Calculated properties

| Crystal | Functional | Remark | Surface exchange rate per path for the adatom at 25 °C [s⁻¹] | Surface exchange rate per path for the adatom at 100 °C [s⁻¹] | Surface exchange rate per path for the adatom at 250 °C [s⁻¹] | Surface exchange rate per path for the adatom at 400 °C [s⁻¹] |
|---|---|---|---|---|---|---|
| individual molybdenum adatom on a two-monolayer pseudomorphic cobalt film on Cu(100) | transition-state theory on PBEsol | not checked against measurements; functionals disagree on its spin; the added element's arrangement is assumed; the prefactor is assumed, and may be tenfold off | 2300 | 140000 | 1.5e+07 | 2e+08 |